Calculated properties

At the hybrid DFT (HSE06) level, Ti₃SnS₈ (P-4m2, No. 115) (pressure: 20 GPa) (remark: doubtful: the step to a band edge, which was taken from another method's bands, may not hold here) shows a theoretical band gap of 0.57 eV. At the hybrid DFT (HSE06) level, AuVO₂ (R-3m, No. 166) (NM calculation) shows a theoretical band gap of 0.00 eV. According to HSEsol, ordered Si₀.₅Ge₀.₅ (R-3m, No. 166) has a theoretical band gap of 0.95 eV. Experimentally, Si0.5Ge0.5 (alloy, amorphous) has an optical gap of 1.43 eV (film, hydrogenated a-Si,Ge:H, about 50 at.% Ge, magnetron sputtered, Tauc plot). According to rVV10, Ca₂SnGeF₈ (P4mm, No. 99) has a theoretical band gap of 3.75 eV. According to DFT-PBEsol, Y₂InGa₃N₆ (P31m, No. 157) (-3% (0001) biaxial strain) has a theoretical band gap of 0.95 eV. At the DFT-PBEsol level, Hf₃Zr₂B₄N (R3m, No. 160) (lattice parameters set to Hf₃Zr₂C₄N values) shows a theoretical band gap of 0.00 eV. At the DFT (LDA) level, MgRh₆P₄ (P-6m2, No. 187) (+2% (0001) biaxial strain) shows a theoretical band gap of 0.00 eV. According to DFT (LDA), AlTiCN (P4/mmm) (on the lattice of VTiCN) has a theoretical band gap of 0.00 eV. At the DFT-PBE level, GeSi7C8 (R3m) shows a theoretical band gap of 1.66 eV. According to DFT (r2SCAN), ordered Sc₀.₇₅In₀.₂₅N (Pmmm, No. 47) (shear strain of +1.5% between the [100] and [010] directions) has a theoretical band gap of 1.09 eV. According to DFT-PBE, delafossite AgTaN₂ (+1% (11-20) biaxial strain) has a theoretical band gap of 0.75 eV. At the HSE06@PBE level, β-Si₃N₄ (+2.4% strain applied along the [1-100] axis) shows a theoretical band gap of 5.88 eV. Experiment gives unstrained Si3N4 (amorphous) a band gap of 5.0 eV (approximate value).